Compound; Symmetry; Case; Theory; Remark; Result; lab value
GaCuSSe; Cc; Br replacing S, in-plane biaxial strain of +0.75%, (001)-oriented ({001} in the tetragonal setting), 1 of 8 sites doped; PBE; -; "unit-cell parameter a 7.865 angstrom; unit-cell parameter b 7.868 angstrom; c 6.810 angstrom; average bond length at the dopant site (4 nearest neighbors) 2.702 angstrom; change in cell volume per atom 2.610 %"; -
ReO3-type WO3; -; neutral interstitial Ar, 32-site supercell; r2SCAN; -; "calculated largest energy gap near the Fermi level 0.913 eV; calculated E_LUMO − E_HOMO 0.913 eV"; undoped WO3 (P21/c): band gap 2.7 eV (indirect)
HgZnS2; R3m; (11-20) surface, 8.1 Å film; HSE06@PBE; -; electron affinity χ 4.3 eV; -
CoHgPd2O4(100) surface; C2/m; 11.8 Å thin film; LDA; -; surface formation energy 2.0 J m-2; -
NbK3O8; I-42m; neutral vacancy on the K sublattice (8-fold site), 24-site supercell; r2SCAN; -; "calculated largest energy gap near the Fermi level 3.017 eV; calculated E_LUMO − E_HOMO 0.000 eV"; -
AgCu2Sn; Pmn21; -; PBEsol; -; formation energy from the elements 0.0 eV/atom; -
ScSbSTe2; Cm; isolated sheet, number of layers: 1; PBE; doubtful; ionization energy 4.9 eV; -
Nb2TaGe6; C222; -; r2SCAN; -; volume per atom 16 Å^3/atom; -
TiWSi2; P-6m2; Ga replacing Si, 25% Ga substitution; rSCAN; -; electronic density of states near the Fermi level (within about 0.4 eV) 0.539 states/eV per atom; -
InBP2; R3m; (11-20) surface, 7.3 Å film; PBEsol; -; electron affinity χ 4.5 eV; -
Al2Na2K4As3P; P1; neutral As-on-Al antisite defect, pure-element reservoirs, 24-atom supercell; PBE; -; energy of formation 1.7 eV; -
NbTaNa2O6(11-20) surface; R-3; 8.3 Å thin film; PBE; -; surface formation energy 1.0 J m-2; -
NbWS2Se2; P3m1; P substituting for S (next to 3 Nb), 1 in 8; vdW-DF-C09; doubtful: it includes the strain energy of another functional's geometry; substitution energy E_sub 2.1 eV; -
In6Se3TeS2; Cm; -; PBE+D3(BJ); -; "average nearest-neighbor distance around S (CN = 3) 2.548 angstrom; average nearest-neighbor distance around Te (CN = 3) 2.834 angstrom"; -
SnZnO3(001) surface; C2/m; 23.0 Å thin film; MACE-MPA-0 (machine-learned potential); -; surface formation energy 0.8 J m-2; -
HfSSe; Cm; isolated sheet, 2 layers thick; HSE06@PBE; -; electron affinity χ 4.7 eV; -
NbTiSiGe; Cm; neutral interstitial H, 32-site supercell; r2SCAN+SOC; -; electronic density of states near the Fermi level (within about 0.4 eV) 0.443 states/eV per atom; -
HfTaC2; R-3m; -; PBE; -; electronic density of states near the Fermi level (within about 0.4 eV) 0.264 states/eV per atom; -
CoAl(11-20) surface; P-6m2; 4.1 Å thin film; PBEsol; -; electron work function 4.2 eV; -
CrSi(001) surface; P213; 4.5 Å thin film; PBEsol; doubtful; electronic density of states near the Fermi level (within about 0.2 eV) 0.594 states/eV per atom; -
Sc3InN4; C2/m; (010) surface, 8.1 Å film; optB88-vdW; -; ionization energy 3.7 eV; -
MgZnF4; P-421m; (100) surface, 9.5 Å film; PBE; -; electron affinity χ 4.4 eV; -
Pb5SSe2Te2(11-20) surface; R3m; 6.6 Å thin film; PBEsol; -; electron affinity χ 4.1 eV; -
GeSe2(100) surface; Fdd2; 12.7 Å thin film; revTPSS; -; ionization energy 5.5 eV; -